Simulation summary

Compound	Symmetry	System	Method	Remark	Result
reaction AlH2(EtCp)* → AlH(EtCp)* + H* on Al/Ru-terminated RuAl(110)	-	-	harmonic transition-state theory on optB88-vdW//rev-vdW-DF2	the same calculation in rev-vdW-DF2 missed its lab check on barriers	log10 of the reaction probability per collision from the gas (300 °C) 0.0
TaP	I41md	free-standing 1.14 nm thick (001) film, 8 atomic layers, unlike faces with the top one Ta-terminated, with 9 H atoms/nm² adsorbed in an ordered layer on the top face, 300 K, current along the less conductive in-plane <100> axis	RPBE on rescaled r2SCAN geometries	not checked against measurements	ballistic conductance per width (Fermi level shifted by -0.2 eV) 4.78 G₀/nm; ballistic conductance per width (Fermi level shifted by -0.1 eV) 4.63 G₀/nm; ballistic conductance per width (Fermi level shifted by +0.1 eV) 3.67 G₀/nm; ballistic conductance per width (Fermi level shifted by +0.2 eV) 2.46 G₀/nm
HfO2 (polar orthorhombic, No. 29) doped with Sr and Nb on 3.12% and 6.25% of the cation sites respectively	-	zero pressure, single Hf29Nb2SrO64 SQS realization, uniform (no nucleation or domain walls) switching through the tetragonal phase	GGA-PBEsol	the same calculation in r2SCAN+rVV10 missed its lab check; real films switch at far lower fields	intrinsic coercive field from the path's steepest slope (forward) 15.5 MV/cm; intrinsic coercive field from the path's steepest slope (backward) 14.9 MV/cm
m-HfO2	-	Nb incorporated on the Hf sublattice (NbHf), charge 0, spin 1/2, about C1 symmetry, nucleus: O with 1 Nb at 2.04 Å and 2 Hf at 2.04 to 2.14 Å, 2.04 Å from the atom with the most spin	r2SCAN on HSE06 geometries	in a test radical the isotropic part was over 25% off the all-electron value	isotropic ¹⁷O hyperfine coupling a -0.69 MHz; axial ¹⁷O hyperfine coupling b (A∥ = a + 2b) -3.75 MHz
gaseous HOCO	-	name: hydroxyformyl radical	binary-encounter-Bethe (BEB) theory on G0W0 levels//ωB97X-D3(BJ)	not checked against measurements	total electron-impact ionization cross section at 12 eV 0.0798 Å²; total electron-impact ionization cross section at 15 eV 0.310 Å²; total electron-impact ionization cross section at 20 eV 1.09 Å²; total electron-impact ionization cross section at 30 eV 2.62 Å²; total electron-impact ionization cross section at 50 eV 4.20 Å²; total electron-impact ionization cross section at 70 eV 4.78 Å²
amorphous multicomponent oxide with In, Ga and Zn cations in a mole ratio of 1:2:1	-	O atom (bonded to 1 In, 1 Ga and 1 Zn; 3.72 Å from the defect) at interstitial H (charge +1; as a hydroxyl; nearest metals Ga at 2.4 Å, Ga at 2.5 Å, Zn at 2.9 Å, In at 3.1 Å and Ga at 3.2 Å)	r²SCAN	such values missed their lab check; a learned potential made the glass	quadrupole coupling C_Q of ¹⁷O 6.16 MHz; field-gradient asymmetry η 0.58
[Sc(C3H2O4)(OH)(H2O)4]⁰(aq)	-	pentagonal bipyramidal, singlet, ligand bound by 2 carboxyl O; ligand, in any protonation state: malonate	B3LYP-D4/C-PCM with no outer waters	-	O-H bond length of the most positive H 0.970 Å; zero-point energy 428.6 kJ/mol; coordination number of Sc 7
zinc-blende GaAs	F-43m	N on As's site next to Sn on Ga's site, charge 0, C3v symmetry, local vibrational mode: the highest of 2, 2-fold degenerate	HSE06 at r2SCAN's lattice	-	harmonic wavenumber (64-site cell, one k-point) 471 cm-1
Al2Y	Fd-3m	interstitial N next to a vacancy of Al	GGA-PBEsol	not checked against measurements	formation energy relative to that of N's most stable site (extreme Al-rich limit, where a native defect costs no energy) 2.19 eV; formation energy relative to that of N's most stable site (extreme Y-rich limit, where a native defect costs no energy) 1.00 eV; formation energy relative to that of N's most stable site (chemical potentials midway between their two extremes) 1.59 eV
dissociation of aqueous [Zr(C2H4NO2)2(OH)2(H2O)2] into [Zr(C2H4NO2)2(OH)3]⁻, H⁺ and H2O	-	ligand, in any protonation state: glycinate	PBE0-D3(BJ)/SMD//B3LYP-D4 with 12 explicit outer waters	the same calculation in ωB97M-V/SMD missed its lab check; the method's mean absolute error on like measurements is 2.2 log units	pKa at 25 °C 4.1
a-GaZnO (Ga:Zn = 1:1)	-	mean spectrum of 8 random O atoms, non-defective cell, melt-quench realization 1, spectrum broadened by 1 eV, photon energies calibrated using the experimental ZnO peak	r2SCAN with a full core hole	such values missed their lab check; a learned potential made the glass	onset of the O K-edge absorption (where the cross-section reaches 0.25 Mb) 532.25 eV; centroid of the O K-edge absorption (over 528 to 548 eV) 538.72 eV; peak energy of the O K-edge absorption (the only peak) 534.3 eV
bare Ge(001) slab with the (2×1) reconstruction	-	band of the antisymmetric C-H stretch of CH3 bonded to Si (2 modes per cell) at the reacting site after the step SiH3CH3(g) → SiH2CH3* + H* (at the two atoms of one dimer (bare Ge and bare Ge)), A_cell = 2.6 nm²	rev-vdW-DF2	not checked against measurements; the product may have lower forms	infrared intensity (per cell, field normal to the surface) 3.5 km/mol
an adatom of Mo on free-standing monolayer MoSi2N4	-	-	HSE	such sites, shapes and spins missed their lab check	net spin moment (charge +1) 5 μB; net spin moment (charge 0) 6 μB
free-standing Hf0.5Zr0.5O2 slab (parent phase: polar orthorhombic Pca21, orientation: (001), cation layers: 6)	-	polar axis c, Hf and Zr in alternate planes, with 1 × (O added as a peroxide) on each face per 26 Å² cell, faces named by its polarization as cut	PBEsol on r2SCAN+rVV10 geometries	not checked against measurements; the film left that phase as it relaxed, and what it became depends on the search; rough, as the bare film leaves this phase	energy change from the bare film (per O added as a peroxide, taking up O2, negative if favorable) -0.006 eV
a-GaZnO (Ga:Zn = 1:2)	-	O atom (neighbours Ga at 1.84 Å (which has 4 O), Ga at 1.84 Å (4 O), Ga at 1.96 Å (5 O)), non-defective cell, melt-quench realization 4, spectrum broadened by 1 eV, photon energies calibrated using the experimental ZnO peak	r2SCAN with a full core hole	such values missed their lab check; a learned potential made the glass	onset of the O K-edge absorption (where the cross-section reaches 0.25 Mb) 532.57 eV; centroid of the O K-edge absorption (over 528 to 548 eV) 539.12 eV; peak energy of the O K-edge absorption (1st of 3 peaks) 534.2 eV; peak energy of the O K-edge absorption (2nd of 3 peaks) 536.9 eV; peak energy of the O K-edge absorption (3rd of 3 peaks) 540.4 eV
adsorbed hydrogen atom on a molybdenum (110) surface already bearing 2.3 acetylacetonate groups per square nanometer	-	1.75 nm² cell, acac: acetylacetonate	rev-vdW-DF2	the layer has a lower arrangement that the search missed	shortest bond from adsorbate H to surface Mo 1.89 Å
scission of the Si-O bond of Si(CH2Cl)(CH3)2-OSiH3 by water in aqueous medium, with Si(CH2Cl)(CH3)2-OSiH3 a cluster model of a silylated oxide or low-k film	-	model with 3 extra explicit waters, reacting associatively in pure water	ωB97M-V/C-PCM//B3LYP-D4	this method missed its lab check	Gibbs energy barrier at 25 °C (largest rise from the reactants or any minimum reached first) 142.0 kJ/mol; log10 of the Eyring rate per bond in s⁻¹ (25 °C, in pure water) -12.1
product complex of the vapor-phase ligand redistribution GaHF2 + BH3 → GaH2F + BH2F	-	singlet state	ωB97X-D3(BJ)	-	B-F distance (bond that the reaction forms) 1.53 Å; B-F Mayer bond order (bond that the reaction forms) 0.65
β-Si3N4	P63/m	Ti on Si's site next to interstitial H, net spin 1 μB at charge 0 and 0 μB at charge -1, in a metastable form at charge 0	HISS	a lower electronic state was found; one vibration describes it poorly; such values missed their lab check	Huang Rhys factor (charge 0, from the geometry of charge -1) 16; effective phonon energy (charge 0, along the 0/-1 configuration coordinate) 159 meV; Huang Rhys factor (charge -1, from the geometry of charge 0) 50; effective phonon energy (charge -1, along the 0/-1 configuration coordinate) 76 meV
(101) face of alpha-cristobalite SiO2 carrying 4.9 hydroxyls per square nanometre as single silanols	-	surface O atom (bonded to Si; accepting an H bond from F; 0.1 Å above the adsorbate-free surface's top heavy atom) beside reacted atomic F (turned into HF (with H from the slab, with no bond to the surface)), at a coverage of 0.61/nm²	HSE06 ΔSCF on r2SCAN+rVV10 geometries	its lab check passed, but had no case like this; other products may be lower; less sure, as electrons probably drifted into a level that the hole pulls down; about the mean of a spin-split line	core-level O 1s binding energy (from the vacuum level of the adsorbate-free surface, calibrated to one measured line) 539.57 eV; core-level O 1s binding-energy shift (relative to the substrate's own line) 1.61 eV
theta-Al2O3	-	defect pair of Hf incorporated on the Al sublattice and Mg incorporated on the Al sublattice (HfAl–MgAl), charge +1, spin 1/2, on the Al site with 6 O at a mean 1.93 Å and the Al site with 6 O at a mean 1.93 Å, about C1 symmetry, nucleus: O with 2 Al at 1.73 Å and 1 Mg at 1.97 Å, 2.9 Å from the atom with the most spin	PBEsol on HSE06 geometries	HSE06, which gave the structure, may spread the hole too far	isotropic ¹⁷O hyperfine coupling a -2.56 MHz; axial ¹⁷O hyperfine coupling b (A∥ = a + 2b) -8.02 MHz; quadrupole coupling eQVzz/h of ¹⁷O 2.40 MHz; net spin on the atom (in its Voronoi cell) 0.051 electrons
interstitial B at the Σ5 (310)[001] symmetric tilt grain boundary in θ-CuAl2	-	solute coverage 1.1 atoms/nm²	PBEsol + Landauer transport	the same calculation in r2SCAN missed its lab check on pure metals' clean boundaries; may include another fault beside the boundary; may not be converged	specific resistance added to the clean boundary's 0.126 fΩ m²; specific resistance 0.573 fΩ m²; mean electron reflection probability 35.4 %; Landauer conductance per area 0.6181 ×10¹⁵ S/m²
adsorbed Al(CH3)3 on Ru(10-15) with preadsorbed Al at 5.9 atoms/nm²	-	lateral cell area: 1.35 nm²	rev-vdW-DF2	this method missed its lab check on clean surfaces; an adsorbed state may be short-lived; it may split as it lands; the clean surface was searched harder than the layer	change in adsorption energy from the clean surface (positive if weaker) 0.77 eV
clean (110) surface of tungsten	-	C atom (bonded to H, 2 C and Ru; one of 4 alike) of intact adsorbed (2,4-dimethylpentadienyl)(ethylcyclopentadienyl)ruthenium, at a coverage of 0.88/nm²	r2SCAN on r2SCAN+rVV10 geometries	partly dissociated, with a bond stretched by over 18%	Bader charge of C (ground state) -0.09 e; range of the initial-state C 1s shifts over the like atoms (highest less lowest) 0.19 eV
N dangling bond (backed by three Ga) near the interface of Al2SiO5 on GaN(0001)	-	1.0 Å into the GaN from interface 2, the N face, (000-1), of GaN against Al2SiO5, total charge 0, reaction: N-H → bare N + H on a nearby anion	r2SCAN + transition-state theory with a kT/h prefactor	one path at one site in one model; not checked against measurements	log10 of the zero-point-corrected forward rate per second (at 125 °C) -10.3; log10 of the zero-point-corrected forward rate per second (at 400 °C) -0.6
H at an interstitial site in amorphous In-Al oxide (In:Al = 2:1 at. ratio)	-	site average	DD-PBE0	a learned potential made the glass; not checked against measurements	transition level below conduction band (+1/-1, counting only the hydride at -1) -0.36 eV
step Si3H8* → SiH3SiH2* + SiH3* on the (100) surface of CoSi, Co/Si-terminated, precovered with 0.6 iPr-dad per nm²	-	1.56 nm² cell, iPr-dad: 1,4-diisopropyl-1,4-diazabutadiene	harmonic transition-state theory on r2SCAN+rVV10//rev-vdW-DF2	the same calculation in rev-vdW-DF2 missed its lab check on clean surfaces' barriers; the energy of spin polarization is rev-vdW-DF2's; the slab's lower magnetic state isn't used	log10 of the backward rate constant in s⁻¹ (300 °C, per site at unit coverages) 2.7
a-InZnO (In:Zn = 2:1)	-	In atom (bonded to 6 O; 3.70 Å from the defect) at interstitial H (charge -1; as H on metal; nearest metals In at 1.8 Å, In at 1.8 Å, In at 3.2 Å, In at 3.5 Å and In at 3.6 Å)	HSE06 on r2SCAN geometries	such values missed their lab check, which had only other elements; a learned potential made the glass; usually not the lowest form at this charge; includes a lasting rearrangement of the glass	quadrupole coupling C_Q of ¹¹⁵In -108 MHz
zircon-type HfSiO4	-	defect pair of Si on the Hf site and a missing Hf atom (SiHf–VHf), Q = 0, S = 1, ~C1	r2SCAN on HSE06 geometries	-	net spin on all the Hf atoms -0.02 electrons; net spin on all the O atoms 2.04 electrons; net spin on all the Si atoms -0.02 electrons
4H-SiC	-	defect pair of a missing Si atom and interstitial F (v_Si–F_i), hexagonal Si site, spin moment 1 μB in charge state 0 and 2 μB in charge state -1	r²SCAN	the spin is unsure; may be a broken-symmetry spin state; such energies were too low in their lab check	vertical emission energy if radiative (electron capture at charge 0) 0.93 eV; vertical photoionization energy (electron release from charge -1) 1.40 eV; vertical emission energy if radiative (hole capture at charge -1) 1.21 eV; vertical photoionization energy (hole release from charge 0) 1.68 eV
low-density a-InGaZnO4 (ρ = 5.24 g/cm³)	-	metal atom (of those within 4 Å) whose 1s level changes most at interstitial H (charge +1)	HSE06 ΔSCF on r2SCAN geometries	not checked against measurements; a learned potential made the glass; without the cell's charged background, about 0.2 eV higher per unit of positive charge; some sites include a lasting rearrangement of the glass	core-level Zn 2p binding-energy shift (relative to its element's mean in the defect-free film, mean over 16 sites where that is Zn) 0.34 eV; core-level Zn 2p binding-energy shift (relative to its element's mean in the defect-free film, lowest of 16 sites where that is Zn) -0.22 eV; core-level Zn 2p binding-energy shift (relative to its element's mean in the defect-free film, highest of 16 sites where that is Zn) 1.08 eV; core-level Zn 2p binding-energy shift (relative to its element's mean in the defect-free film, mean over the 12 sites where it's bonded to 4 O) 0.24 eV
2H-AlN	-	defect pair of Sc incorporated on the Al sublattice and Ti incorporated on the Al sublattice (ScAl–TiAl), charge -1, spin 1, about Cs symmetry, nucleus: Al with 4 N at 1.81 to 1.91 Å, 3.18 Å from the atom with the most spin, mean of 2 alike	HSE	the isotropic part lacks core polarization	isotropic ²⁷Al hyperfine coupling a 8.44 MHz; axial ²⁷Al hyperfine coupling b (A∥ = a + 2b) 0.69 MHz